## SeOF2 (Pca21)
r2SCAN+rVV10 results
elastic stiffness constant C11: 24.2 GPa
elastic stiffness constant C12: 7.6 GPa
elastic stiffness constant C13: 14.3 GPa
elastic stiffness constant C22: 28.8 GPa
elastic stiffness constant C23: 8.5 GPa
elastic stiffness constant C33: 27.0 GPa